{"compound": "YUO4", "space_group": "I41/amd, No. 141", "system": "neutral Li at an interstitial site (Li_i), 24-atom cell", "method": "optPBE-vdW", "cell spin magnetic moment [μ_B]": 5, "max. atomic spin moment ms [μ_B]": 1.408}
{"compound": "Ba3SSe2", "space_group": "C2/c, No. 15", "system": "neutral Ba monovacancy (V_Ba) (site 2 of 2), 36-atom cell", "method": "r2SCAN", "remark": "doubtful: the moment doesn't fit the electron count, so bands are partly filled on this k-mesh", "cell spin magnetic moment [μ_B]": 1.843, "max. atomic spin moment ms [μ_B]": 0.284}
{"compound": "ordered Ga0.625Al0.375As0.5Sb0.5", "space_group": "Cm, No. 8", "system": "Sn-on-Sb substitution (Sn_Sb) (site 1 of 4), 1 in 8", "method": "r2SCAN", "remark": "doubtful: the moment doesn't fit the electron count, so bands are partly filled on this k-mesh", "cell spin magnetic moment [μ_B]": 0.556, "max. atomic spin moment ms [μ_B]": 0.080}
{"compound": "CaTiF6", "space_group": "Fm-3m", "system": "O substituting for F, 1 in 24", "method": "PBEsol", "cell spin magnetic moment [μ_B]": 1, "max. atomic spin moment ms [μ_B]": 0.510}